First-principles data

trirutile CoTa2O6 was studied in r2SCAN+U, where its mass density equals 8.31 g/cm3 and its E_hull (compound itself excluded from the hull) equals -42 meV per atom. CsNdCuTe3 (No. 63) was studied in r2SCAN+rVV10 (remark: 4f moments left out), where its net magnetization equals 0.00 μB/atom.